Calculated properties

Formula & Symmetry & System & Method & Remark & Result \\
\hline
CoAgAl₂ & #164 & - & PET-OMat-S (machine-learned potential) & - & incompressibility 103 GPa \\
aluminum tetraoxycarbide (Al₄CO₄) & #36 & substitutional rhenium impurity at the aluminum site (Re_Al) (site 3 of 3), substituted fraction x = 1/16 & MGGAC & - & net spin magnetic moment per cell 2.028 μ_B; max. atomic spin moment m_s 1.409 μ_B \\
Pd₃Au₂AgSn₆ & #12 & - & r²SCAN & - & separation of the closest pair of atoms 2.729 Å \\
pyrite-type lead dioxide(110) surface & - & slab thickness = 7.6 Å & PBEsol & - & computed min. direct gap 0.222 eV \\
La₆YS₈ & #139 & neutral sulfur-site vacancy (V_S) (5-fold site), 30-atom simulation cell & PBEsol & - & density of states within about 0.4 eV of the Fermi energy 0.526 states/eV per atom \\
Ag₄Cu & #139 & - & HSE06 & - & density of states within about 0.4 eV of the Fermi energy 0.222 states/eV per atom \\
ScMo₂In₄ & #139 & - & HISS & - & density of states within about 0.4 eV of the Fermi energy 0.403 states/eV per atom; G_H 64.63 GPa; isotropic Young's modulus in the Voigt–Reuss–Hill (VRH) scheme 166.3 GPa; single-crystal elastic constant C11 202.1 GPa; single-crystal elastic constant C12 120.9 GPa; single-crystal elastic constant C13 64.66 GPa \\
MgPt6Bi & P4/mmm & neutral Mg interstitial, 32-atom cell & HISS & - & density of states within about 0.4 eV of the Fermi energy 0.324 states/eV per atom \\
FeCuPd8Pt & Cm & - & MACE-MPA-0 (machine-learned potential) & - & transverse elastic wave velocity in the polycrystal 2.252 km s⁻¹; Debye temperature from elastic constants 306.0 K \\
Li₂ZnSiS₂Te₂ & #5 & - & PBEsol & - & static k value 9.3 \\
Fe₂Co₃ & #139 & substitutional nickel impurity at the cobalt site (Ni_Co) (8-fold site), substituted fraction x = 1/15 & MACE-MPA-0 (machine-learned potential) & - & energy of substitution 0.27 eV \\
tantalum carbosulfide (Ta₂CS₂) & - & substitutional vanadium impurity at the tantalum site in a sheet, substituted fraction x = 1/14 & HSE06 & - & density of states within about 0.4 eV of the Fermi energy 0.214 states/eV per atom \\
Ga₃N₂P(100) surface & #5 & slab thickness = 10.1 Å & r²SCAN & - & average distance from each atom to its closest neighbor 1.988 Å; distance between the top and bottom atomic planes of the slab 9.507 Å; separation of the closest pair of atoms 1.850 Å \\
Na6LaLuAs4 & C2/m & - & PBEsol & - & Debye temperature from elastic constants 278.8 K; orientationally averaged effective hole mass (harmonic average) 0.537 m₀ \\
Cs₂HgSnTe₄(100) surface & #121 & slab thickness = 4.5 Å & PBEsol & - & computed min. direct gap 1.504 eV \\
CaMg2S3 & P-3m1 & (10-10) surface, 9.8 Å film & PBEsol & - & electron affinity (EA) 3.51 eV \\
Y₂Cr₃Al & #166 & - & TASK & - & computed energy gap 0.00 eV \\
YGa2 & P6/mmm & - & PBEsol & - & incompressibility 82 GPa \\
TaMnRuGa(110) surface & #216 & slab thickness = 8.5 Å & PBEsol+DMFT & - & computed energy gap 0.00 eV \\
Hf3Ir5 & Pbam & - & PBEsol & - & density of states within about 0.4 eV of the Fermi energy 0.427 states/eV per atom \\
Mn₂Ni₉Sb & #123 & neutral antimony on the manganese site (Sb_Mn), 48-atom supercell, referenced to the pure elements & r²SCAN & doubtful: it includes the strain energy of another functional's geometry & E_form 0.73 eV \\
RhPdAgIn(110) surface & #216 & slab thickness = 6.7 Å & r²SCAN & - & work function φ 4.68 eV \\
SrCuPtGe₂(100) surface & #119 & slab thickness = 6.4 Å & r²SCAN & - & computed energy gap 0.00 eV \\
HfTiAl₂ & #123 & neutral interstitial hydrogen atom (Hᵢ), 32-atom supercell, referenced to the pure elements & vdW-DF-cx & doubtful: it includes the strain energy of another functional's geometry & E_form -0.17 eV \\